Calculated properties

DFT (r2SCAN) predicts that the chlorine interstitial in magnesium aluminate spinel (Fd-3m) (remark: this charge state isn't settled) has a Bader charge of the Cl atom in charge state +3 of 0.55 e.